Calculated properties

Within r2SCAN+U, olivine-type CaMnO4Si (remark: without scattering by spins) is found to have a lattice thermal conductivity along a at 300 K by the Boltzmann equation in r2SCAN+U of 3.59 W/(m K), a lattice thermal conductivity along b at 300 K by the Boltzmann equation in r2SCAN+U of 5.37 W/(m K), a lattice thermal conductivity along c at 300 K by the Boltzmann equation in r2SCAN+U of 5.36 W/(m K), a lattice thermal conductivity in its best direction at 300 K by the Boltzmann equation in r2SCAN+U of 5.37 W/(m K) and a mean lattice thermal conductivity with one isotope of each element at 300 K by the Boltzmann equation in r2SCAN+U of 4.81 W/(m K).